We ran PBEsol ΔSCF on r2SCAN geometries on a complex of In-site Sn and H at an interstitial site in CuAu-I ordered InGaAs₂ in No. 115 (In and Ga in alternate (001) planes (the real alloy is mostly random), charge 0, atom: Sn with 1 H at 1.83 Å and 4 As at 2.61 to 2.88 Å, part of the defect) (remark: such values missed their lab check, which had only other elements; one k-point can split like atoms by about 0.3 eV) and found that its core-level Sn 3d binding-energy shift (relative to Sn on In's site at charge +1) is -0.63 eV.

When Ba on Hf's site next to Sn on Hf's site in monoclinic HfO2 in P21/c (charge -2, atom: Sn with 6 O at 1.95 to 2.17 Å, part of the defect) is calculated with HSE06 ΔSCF on r2SCAN geometries (remark: such values missed their lab check, which had only other elements), the core-level Sn 3d binding-energy shift (relative to Sn on Hf's site at charge 0) is -0.51 eV.

We ran HSE06 ΔSCF on r2SCAN geometries on a complex of O-site N and H at an interstitial site in tetragonal SnO (charge 0, atom: Sn with 1 N at 2.18 Å and 3 O at 2.18 to 2.28 Å, 2.2 Å from the defect) (remark: such values missed their lab check, which had only other elements) and found that its core-level Sn 3d binding-energy shift (relative to the perfect crystal) is -0.27 eV.

We ran PBEsol ΔSCF on r2SCAN geometries on Al on Ga's site next to Sn on Ga's site in wurtzite GaN in P63mc (charge +1, atom: Sn with 4 N at 2.04 to 2.05 Å, part of the defect) (remark: such values missed their lab check, which had only other elements) and found that its core-level Sn 3d binding-energy shift (relative to Sn on Ga's site at charge +1) is 0.01 eV.